Simulation summary

| Crystal | System | Theory | Remark | Result |
|---|---|---|---|---|
| clean Mo(110) | reaction GaMe3 → GaMe2* + Me* (dissociative adsorption), 1.12 nm² supercell | RPBE//r²SCAN+rVV10 | not checked against measurements | adsorption energy of the reactant before it reacts (negative values mean binding) -0.27 eV; energy of reaction, from isolated reactants to product -1.20 eV |
| dissociation of adsorbed SiH3Cl into adsorbed SiH3 and an adsorbed Cl atom on Ni-terminated δ-Ni2Si(100) (axes b < a < c) | - | harmonic transition-state theory on rev-vdW-DF2 | this method missed its lab check on barriers; the barrier may be too low, as DFT didn't follow the whole path; it probably has a faster way to split | log10(kf/s⁻¹) at 200 °C 6.5; log10(kf/s⁻¹) at 300 °C 7.6; log10(kf/s⁻¹) at 400 °C 8.4; log10 of the backward rate constant in site⁻¹ s⁻¹ at 300 °C and unit coverages 2.9; log10 of the reactive sticking coefficient at 300 °C 0.0 |
| amorphous Hf2Si2O5N2 | reaction Si-N + NH3 → Si-NH2 + H-N of one molecule with one Si-N bond, at one 1.78 Å bond picked for a low transition state and for a low product, with the attacked Si bonded to 3 O and 1 N, and the leaving N to 3 Si at angles of 116° and 120° to the bond | r²SCAN+rVV10 | this method missed its lab check on reaction energies; a learned potential made the glass; other bonds change too; the search is unsure in glasses with a metal | G(products) − G(reactants) at 25 °C with each gas at 1 bar -0.88 eV; G(products) − G(reactants) at 400 °C with each gas at 1 bar -0.24 eV; G(products) − G(reactants) at 900 °C with each gas at 1 bar 0.56 eV |
| unimolecular decomposition of ZrHCl(g) to ZrH(g) and Cl(g) | - | PBE0-D3(BJ)//ωB97X-D3(BJ) | not checked against measurements; a ground state's spin is unsure | BDE at 0 K 5.15 eV |